Computed values

Ba₃La₄O₉ in R32 by MACE-MPA-0 (machine-learned potential) => formation energy -3.20 eV/atom
ZrRhNiZn in F4̄3m by RPA@r2SCAN => formation energy -0.55 eV/atom